Compound	System	Functional	Remark	Result
clean TiN (100) facet	trihydrido(trimethylamine)aluminium adsorbed, 1.16 nm² periodic slab model	transition-state theory on optB88-vdW//r2SCAN+rVV10	not checked against measurements; its electronic state is in doubt	Arrhenius activation energy for molecular desorption (250 °C) 1.81 eV; 150 °C rate constant for desorption as the intact molecule, as log10(k/s⁻¹) -3.8; 250 °C rate constant for desorption as the intact molecule, as log10(k/s⁻¹) 0.3; 350 °C rate constant for desorption as the intact molecule, as log10(k/s⁻¹) 3.1; 450 °C rate constant for desorption as the intact molecule, as log10(k/s⁻¹) 5.1
bare Ru(0001) surface	TiBr4 adsorbed on a full inhibitor layer of (dimethylamino)trimethylsilane (bound by SiMe3(NMe2) → SiC5H14N* + ½ H2; 1.9 per nm²), 1.57 nm² periodic slab model	transition-state theory on optB88-vdW//r2SCAN+rVV10	not checked against measurements; it binds more strongly between the inhibitors; the adsorbed precursor is ionized, so this holds only at about one per cell; with estimated vibrations	Arrhenius activation energy for molecular desorption (400 °C) 0.74 eV; 250 °C rate constant for desorption as the intact molecule, as log10(k/s⁻¹) 9.7; 400 °C rate constant for desorption as the intact molecule, as log10(k/s⁻¹) 11.3; 550 °C rate constant for desorption as the intact molecule, as log10(k/s⁻¹) 12.3